Crystal & Case & Method & Remark & Result \\
\hline
trimethyl(pyrrolidino)silane adsorbed on α-cristobalite SiO2(101) with 4.9 single silanols per nm² & coverage 0.61 per nm², intact & r2SCAN+rVV10 & this method missed its lab check & ΔE$_{ads}$ (negative means binding) -1.08 eV \\
AlCl on Mo(110) & - & r2SCAN+rVV10//rev-vdW-DF2 & the same calculation in rev-vdW-DF2 missed its lab check; some starts fell apart, so it may be short-lived & binding energy to the surface (negative if bound) -3.19 eV; formation energy w.r.t. Al(s) + HCl(g) + H$_2$(g) -2.43 eV \\
SiF4 adsorbed on fluorinated monoclinic HfO2(-111), with 18.3 F per nm² & coverage 0.76 per nm², intact & rev-vdW-DF2//r2SCAN+rVV10 & not checked against measurements; the surface is metastable, as it has a lower form & ΔE$_{ads}$ (negative means binding) -0.25 eV \\
N adatom on H-terminated Si(110), each top Si atom bearing one H & coverage 0.80 per nm² & RPBE-D3//r2SCAN+rVV10 & not checked against measurements; at best metastable, as a reacted form is lower in r2SCAN+rVV10; a bond of the surface opens & ΔE$_{ads}$ (negative means binding) -3.99 eV; adsorption energy relative to ½ N$_2$ 1.06 eV \\
Te(iPr)2 adsorbed on hydroxylated α-Al2O3(0001), with 15.3 bridging OH per nm² & coverage 0.73 per nm², intact & ωB97M-V//r2SCAN+rVV10 & not checked against measurements & ΔE$_{ads}$ (negative means binding) -0.80 eV \\